Calculations on KPbInMoO6 (space group R3) with HSE06 yield a theoretical least direct gap of 3.53 eV.
Calculations on Li<sub>2</sub>CuTiO<sub>4</sub> (space group No. 12) with r2SCAN+U yield a theoretical least direct gap of 2.30 eV.
Calculations on kyawthuite (BiSbO<sub>4</sub>) (space group No. 15) with HSE06 yield a theoretical least direct gap of 4.41 eV and a theoretical band gap with spin-orbit coupling of 4.10 eV.
Calculations on LaGdCuTiO<sub>6</sub> (space group No. 7) with r2SCAN+U yield a theoretical least direct gap of 1.82 eV.